Simulation summary

Compound  Symmetry  System  Theory  Remark  E_vac − EF [eV]
MgIrGe  P4/nmm  (100) surface, 8.2 Å film  HSE12  -  4.3
InZn3  -  (001)-oriented film, about 8 Å thick  rMS-RPBEl  -  4.2
WNbGe2Si2(100) surface  C2/m  16.3 Å film  r²SCAN  -  4.3
GaPt2Mg4Ge(11-20) surface  P-6m2  10.9 Å film  HSE06  -  4.2
Rh3Ru(0001) surface  P6_3/mmc  4.3 Å film  PBEsol  -  5.3
beta-lead dioxide(001) surface  -  8.5 Å film  PBEsol  -  6.5
MnWTa2(110) surface  Fm-3m  6.6 Å film  HSE06  doubtful  4.8
AuCr4GeC2(11-20) surface  P-6m2  7.2 Å film  r²SCAN  doubtful  4.5